First-principles data

An O atom (bonded to 1 In, 1 Ga and 1 Zn at 1.87 to 2.12 Å) in amorphous InGaZnO4 of low density (4.75 g/cm³) (defect-free, quenched sample 4) was studied in r2SCAN with semicore states (remark: such values missed their lab check; a learned potential made the glass), where its ¹⁷O quadrupole coupling constant (C_Q) equals 4.88 MHz.